At the r2SCAN+SOC level, a neutral Mg vacancy (V_{Mg}) (6-fold site) in Mg2Ge3O8 in P6_3mc (26-atom supercell) shows a net spin magnetization integrated over the cell of 2 μB, a maximum atom-resolved spin moment of 0.345 μB and a magnitude of the largest atomic orbital magnetic moment of 0.001 μB.
According to LDA, a neutral Ga vacancy (V_{Ga}) in Li2TlGaSe4 in I-4 (64-atom supercell) has a net spin magnetization integrated over the cell of 0.988 μB and a maximum atom-resolved spin moment of 0.260 μB.
At the GGA-PBEsol level, a Sb substitutional on Ti (Sb_{Ti}) in ScAgTiS4 in Imma (1 of 4 replaced) (remark: doubtful) shows a net spin magnetization integrated over the cell of 0.204 μB and a maximum atom-resolved spin moment of 0.035 μB.
According to r²SCAN, Au substituting for Mg in CaMgS2O8 in P-3m1 (1 in 6) has a net spin magnetization integrated over the cell of 1 μB and a maximum atom-resolved spin moment of 0.566 μB.
According to GAM, a neutral Ga vacancy (V_{Ga}) in a sheet of GaAlSe3 (30-atom supercell) has a net spin magnetization integrated over the cell of 1 μB and a maximum atom-resolved spin moment of 0.234 μB.
According to LDA, a Pb substitutional on Ga (Pb_{Ga}) in In6Ga2PtO8 in Fm-3m (1 of 4 replaced) (remark: doubtful: the moment doesn't fit the electron count, so bands are partly filled on this k-mesh) has a net spin magnetization integrated over the cell of 0.801 μB and a maximum atom-resolved spin moment of 0.039 μB.
At the BEEF-vdW level, B substituting for Si in MgSiO3 post-perovskite in Cmcm (1 in 12) shows a net spin magnetization integrated over the cell of 1 μB and a maximum atom-resolved spin moment of 0.423 μB.
According to LDA+U, a Si substitutional on P (Si_{P}) in alpha-CuP2O4H4 (with 25% silicon) has a net spin magnetization integrated over the cell of 1 μB and a maximum atom-resolved spin moment of 0.658 μB.
According to GGA-PBEsol, neutral He at an interstitial site (He_{i}) in BaMnWO6 in P312 (27-atom supercell) has a net spin magnetization integrated over the cell of 9 μB and a maximum atom-resolved spin moment of 2.516 μB.
According to GGA-PBEsol, a P substitutional on Te (P_{Te}) in paratellurite (tellurium dioxide) (1 of 8 replaced) has a net spin magnetization integrated over the cell of 1 μB and a maximum atom-resolved spin moment of 0.068 μB.
According to r²SCAN, a Cr substitutional on Mg (Cr_{Mg}) in wurtzite magnesium selenide (1 of 24 replaced) has a net spin magnetization integrated over the cell of 4 μB and a maximum atom-resolved spin moment of 3.595 μB.
At the LAK level, a Hg substitutional on Ga (Hg_{Ga}) (site 1 of 3) in InGa3Te3Se in P3m1 (1 of 12 replaced) (remark: doubtful: the moment doesn't fit the electron count, so bands are partly filled on this k-mesh) shows a net spin magnetization integrated over the cell of 0.555 μB and a maximum atom-resolved spin moment of 0.031 μB.
According to r²SCAN, an Al substitutional on Pt (Al_{Pt}) in β-platinum(IV) oxide (1 of 8 replaced) (remark: doubtful) has a net spin magnetization integrated over the cell of 0.218 μB and a maximum atom-resolved spin moment of 0.018 μB.
At the r2SCAN+D3(BJ)-ATM level, a neutral Rb vacancy (V_{Rb}) in Rb2CuF5 in P4/mmm (32-atom supercell) (remark: doubtful) shows a net spin magnetization integrated over the cell of 0.001 μB and a maximum atom-resolved spin moment of 1.005 μB.
According to TASK, an In substitutional on S (In_{S}) (site 1 of 3) in hafnium trisulfide in P2_1/m (with 4.17% indium) (remark: doubtful) has a net spin magnetization integrated over the cell of 0.333 μB and a maximum atom-resolved spin moment of 0.029 μB.
According to vdW-DF-cx, P substituting for O (site 2 of 4) in SrAl2O4 in P63 (1 in 24) has a net spin magnetization integrated over the cell of 1 μB and a maximum atom-resolved spin moment of 0.680 μB.
At the LDA level, a Se substitutional on Te (Se_{Te}) (site 3 of 4) in Mo3VTe8 in P-6m2 (1 of 24 replaced) (remark: doubtful: the moment doesn't fit the electron count, so bands are partly filled on this k-mesh) shows a net spin magnetization integrated over the cell of 2.751 μB and a maximum atom-resolved spin moment of 1.167 μB.
At the r²SCAN level, neutral interstitial Ag (Ag_{i}) in KAgRuCl6 in P312 (27-atom supercell) shows a net spin magnetization integrated over the cell of 5 μB and a maximum atom-resolved spin moment of 1.103 μB.
At the GGA-PBEsol level, a Zn substitutional on Mn (Zn_{Mn}) in MnGe2 in I4/mcm (1 of 8 replaced) (remark: doubtful: two programs disagree under PBEsol) shows a net spin magnetization integrated over the cell of 7.271 μB.
At the LDA+SOC level, a Cl substitutional on S (Cl_{S}) (next to 2 Hf and 1 Zr) in a sheet of HfZrTiS6 (with 8.33% chlorine) (remark: doubtful) shows a net spin magnetization integrated over the cell of 0.333 μB, a maximum atom-resolved spin moment of 0.117 μB and a magnitude of the largest atomic orbital magnetic moment of 0.001 μB.
At the rVV10 level, a neutral W antisite on the Se site (W_{Se}) in W3MoS6Se2 in P-6m2 (36-atom supercell) (remark: doubtful: the moment doesn't fit the electron count, so bands are partly filled on this k-mesh) shows a net spin magnetization integrated over the cell of 0.879 μB and a maximum atom-resolved spin moment of 0.466 μB.
According to r²SCAN, a Bi substitutional on Se (Bi_{Se}) in yttrium fluoroselenide in P6_3/mmc (1 of 18 replaced) has a net spin magnetization integrated over the cell of 1 μB and a maximum atom-resolved spin moment of 0.418 μB.
According to TASK, a neutral Sc vacancy in ScCd3InO6 in R3m (44-atom cell) has a net spin magnetization integrated over the cell of 3 μB and a maximum atom-resolved spin moment of 0.328 μB.
At the LDA level, a neutral F vacancy in AgF2H in R-3m (32-atom cell) (remark: doubtful) shows a net spin magnetization integrated over the cell of 0.080 μB and a maximum atom-resolved spin moment of 0.021 μB.
At the N12 level, a neutral Cd vacancy (V_{Cd}) (site 2 of 3) in Mg3Cd4ZnO8 in Pmm2 (32-atom supercell) (remark: doubtful: the moment doesn't fit the electron count, so bands are partly filled on this k-mesh) shows a net spin magnetization integrated over the cell of 1.75 μB and a maximum atom-resolved spin moment of 0.233 μB.
According to LDA, a neutral H vacancy (V_{H}) in Ca5P3H in P6_3/mcm (36-atom supercell) has a net spin magnetization integrated over the cell of 0.923 μB and a maximum atom-resolved spin moment of 0.058 μB.
According to EV93, Li substituting for Sn in Cd3SnSe4 in I-42m (1 in 4) (remark: doubtful: the moment doesn't fit the electron count, so bands are partly filled on this k-mesh) has a net spin magnetization integrated over the cell of 0.780 μB and a maximum atom-resolved spin moment of 0.082 μB.
At the LDA level, Co substituting for B in Tl3BS3 in P21/m (1 in 4) shows a net spin magnetization integrated over the cell of 4 μB and a maximum atom-resolved spin moment of 2.191 μB.
According to r²SCAN, a neutral Ni-on-Ru antisite in Ru2CoNi in P-6m2 (36-atom cell) (remark: doubtful) has a net spin magnetization integrated over the cell of 9.123 μB.
At the GGA-PBEsol level, a Cd substitutional on Al (Cd_{Al}) in TaIrCoAl in R3m (1 of 8 replaced) (remark: doubtful: the moment doesn't fit the electron count, so bands are partly filled on this k-mesh) shows a net spin magnetization integrated over the cell of 0.587 μB and a maximum atom-resolved spin moment of 1.274 μB.
According to GGA-PBEsol, a neutral In vacancy (V_{In}) (site 2 of 4) in In6N2P3As in Cm (36-atom supercell) (remark: doubtful: the moment doesn't fit the electron count, so bands are partly filled on this k-mesh) has a net spin magnetization integrated over the cell of 0.664 μB and a maximum atom-resolved spin moment of 0.033 μB.
According to GGA-PBEsol, Co at a substitutional site (Co_{Si}) (site 1 of 3) in open-framework silicon (Si24) (1 of 60 replaced) (remark: doubtful: the moment doesn't fit the electron count, so bands are partly filled on this k-mesh) has a net spin magnetization integrated over the cell of 0.761 μB and a maximum atom-resolved spin moment of 0.302 μB.